Formula; Space group; System; Method; Remark; net μ_spin per cell [Bohr magnetons]; Maximum spin magnetic moment on a single atom [Bohr magnetons]
ordered Hf₀.₅Zr₀.₅O₂; I4₁md; neutral Cu interstitial (Cuᵢ), periodic cell with 24 atoms; PBEsol+U; -; 0.970; 0.179
LiNbO3-type lithium tantalate; -; Te substitutional on Ta (Te_Ta), 25% Te doping; DFT-LDA; doubtful; 0.335; 0.040